Computed values

PBEsol gives ordered Ba₀.₇₅Sr₀.₂₅Si₂ [P-3m1, trigonal] a mean density of states in a window of roughly ±0.4 eV centred on E_F of 0.312 states/eV per atom, a shear modulus (VRH average) of 39.54 GPa, a Hill-averaged Young's modulus of 96.12 GPa, an elastic tensor component C11 of 125.7 GPa, an elastic tensor component C12 of 38.62 GPa and an elastic tensor component C13 of 30.97 GPa.